Simulation summary

| crystal | case | theory | remark | formation energy [eV] |
|---|---|---|---|---|
| zincblende beryllium selenide | neutral lithium in an interstitial position, 54-atom cell, Se-rich | DFT (PBEsol) | doubtful | 1.2 |